Computed values

Li2AgPO4 [Pmn2_1] by r²SCAN, without spin-orbit coupling, over all directions → electron band mass 0.51 m_0
Li5SbO5 [C2/m] by r²SCAN, without spin-orbit coupling, over all directions → electron band mass 0.56 m_0
P4S6 [F-43m] by HSE06 with spin-orbit coupling where it matters, over all directions → electron band mass 0.60 m_0
GaBF4 [I-42m] by HSE06 with spin-orbit coupling where it matters, over all directions → electron band mass 0.89 m_0
MgZnSi2As4 [I-4] by r²SCAN, without spin-orbit coupling, over all directions → electron band mass 0.37 m_0
ScAlO3 [C2/m] by HSE06 with spin-orbit coupling where it matters, over all directions → electron band mass 1.33 m_0
TlErSe2 [R-3m] by HSE06 with spin-orbit coupling where it matters (remark: without spin-orbit coupling) → electron band mass 0.79 m_0
InGa3O4(OH)4 [Pm] by HSE06 with spin-orbit coupling where it matters → electron band mass 0.32 m_0
LiH [Fm-3m] by r²SCAN+rVV10, without spin-orbit coupling, over all directions → electron band mass 0.31 m_0
LiSr6Al6SbO18 [R-3], carriers: electrons by HSE06 with spin-orbit coupling where it matters → electron band mass 0.48 m_0
GeOsS [Pmn2_1] by HSE06 with spin-orbit coupling where it matters, over all directions → electron band mass 0.69 m_0
NaBiSe2 [I4_1/amd] by HSE06 with spin-orbit coupling where it matters, over all directions → electron band mass 0.10 m_0
Sr2MgTeO6 [R-3] by r²SCAN, without spin-orbit coupling, over all directions → electron band mass 0.46 m_0
PtSeS [R3m] by HSE06 with spin-orbit coupling where it matters, over all directions → electron band mass 0.47 m_0
Mg4HfN4 [Cmcm] by r²SCAN, without spin-orbit coupling, over all directions → electron band mass 0.31 m_0
Na2GeS3 [Cmc2_1] by r²SCAN, without spin-orbit coupling, over all directions → electron band mass 1.35 m_0
KTaO3 [Pm-3m], carriers: electrons by HSE06 with spin-orbit coupling where it matters, over all directions → electron band mass 0.47 m_0 [experiment: electron mass = 0.8 m_e (perovskite, density-of-states, Seebeck coefficient)]
CaTe [P63/mmc] by HSE06 with spin-orbit coupling where it matters, over all directions → electron band mass 0.44 m_0
ThTeSe2 [Pm] by HSE06 with spin-orbit coupling where it matters, over all directions → electron band mass 0.26 m_0
InSiPSe [P6_3mc] by HSE06 with spin-orbit coupling where it matters, over all directions → electron band mass 0.37 m_0
CuZnGePN4 [I-4] by HSE06 with spin-orbit coupling where it matters, over all directions → electron band mass 0.34 m_0
GaGe2P [I-42d], carriers: electrons by HSE06 with spin-orbit coupling where it matters, over all directions → electron band mass 0.21 m_0
ZnInPTe [R3m], carriers: both by HSE06 with spin-orbit coupling where it matters → electron band mass 0.11 m_0
ScSbSe3 [Pnma], carriers: electrons by HSE06 with spin-orbit coupling where it matters, over all directions → electron band mass 0.46 m_0